Calculated properties

silver indium gallium telluride (Ag2InGaTe4) [I-4], temperature: 900, bands: hse06, carriers: holes, doping: 19 by r2SCAN's bands fitted to HSE06's (with spin-orbit coupling) → Eg of the adopted band structure in HSE06 with spin-orbit interaction 0.93 eV
potassium gallium oxide (KGaO2) [I-42d] by r2SCAN → heat of formation -2.04 eV/atom
MgIn2P12N22 [Pm] by r2SCAN → phonon mean free path at 50% cumulative lattice thermal conductivity at 300 K (BTE, r2SCAN) 23.4 nm, isotopically pure average lattice thermal conductivity at 300 K (r2SCAN, BTE) 9.48 W/mK, four-phonon contribution to the total scattering rate of heat-carrying phonons at 300 K (BTE, r2SCAN) 8.1 %
barium yttrium ruthenium oxide (Ba3YRuO6) [R-3c] by HSE06 → IR intensity of the strongest mode (HSE06) 1845 km/mol per formula unit, volume-normalized sum of all IR mode intensities calculated with HSE06 42.79 km/mol per Å³, relative contribution of the most intense peak to the total infrared intensity at the HSE06 level 24 %, ω_max(Γ) in HSE06 without LO-TO splitting 569 1/cm
potassium osmium fluoride (KOsF6) [R-3] by PBE0 → theoretical minimum direct energy gap 4.64 eV, calculated density 4.42 g cm⁻³, energy above the convex hull of competing phases -158 meV atom⁻¹
tantalum sulfide (Ta3S2) [Aem2] by r2SCAN → calculated density 11.00 g cm⁻³, energy above the convex hull of competing phases -45 meV atom⁻¹, E_coh 6.84 eV/atom, density of states at the Fermi level 0.07 per eV per atom
W3SbO12(NO2) [R-3m] by r2SCAN+U → magnetic moment 0.00 Bohr magnetons per atom
ScTi4C4O [P4/nmm] by r2SCAN → volume 10.4 Å³/atom